1. near-interfacial arsenic vacancy in the HfO2/GaAs(110) system, 3.1 Å from interface 1 toward the GaAs bulk, top (110) GaAs/HfO2 boundary, bonds to 4 Ga: HISS (remark: one site in one model; a metastable level in HSE06; the defect moves or rebonds away from this site; not converged with the cell's size; the same calculation in HSE06 missed its lab check) Fermi level position above the GaAs VBM where the stable charge state changes between -2 and -3 0.96 eV